DFT results

* H-passivated Ge(001)-(2×1), reaction AsH3(g) + H* → AsH2* + H2(g) (exchange with a surface group; the two bonds swap partners) at a surface Ge atom, 2.56 nm² supercell: r²SCAN+rVV10 (remark: not checked against measurements) adsorption energy before reaction (negative if bound) -0.21 eV, reaction energy (from the separated reactants to the separated products) -0.51 eV, reaction energy (from the separated reactants to the adsorbed products, before desorption) -0.53 eV, desorption energy of the gaseous product 0.02 eV